[r2SCAN+rVV10] As2C2NbTi5 (space group Amm2, No. 38) (remark: doubtful: it includes the strain energy of another functional's geometry): energy of formation = -1.01 eV per atom